## Ca2Pd4SnSb3 (space group P-4m2)
r²SCAN results
spectral extent of optical hyperbolicity: 0.00 eV
⟨ε2^inter⟩ (800–2500 nm): 29

## Mg3PdGa (space group Pm)
r²SCAN results
spectral extent of optical hyperbolicity: 0.00 eV
⟨ε2^inter⟩ (800–2500 nm): 51

## Ni5AgZn6 (space group Cmmm)
r²SCAN results
spectral extent of optical hyperbolicity: 0.00 eV
⟨ε2^inter⟩ (800–2500 nm): 20

## TiNbMo (space group I4mm)
r²SCAN results
spectral extent of optical hyperbolicity: 0.00 eV
⟨ε2^inter⟩ (800–2500 nm): 47